[r2SCAN] pyrochlore tungsten trioxide(100) slab: VBM depth below vacuum = 8.77 eV
[r2SCAN+U] O11 V2 W2 (space group C2/m, No. 12): density = 5.43 g cm⁻³, decomposition energy ΔE_d (compound minus competing phases) = 21 meV per atom
[r2SCAN] Al1 As1 Cd1 Ge3 S1 Si3 (space group Cm, No. 8): κ_L along the highest-κ direction at 300 K (r2SCAN, BTE) = 19.15 W m⁻¹ K⁻¹, lattice thermal conductivity enhancement on isotopic purification at 300 K (r2SCAN) = 7.4 %
[r2SCAN] PbRe₂O₈ (lead perrhenate) (space group P3̄, No. 147): ε_s = 12.0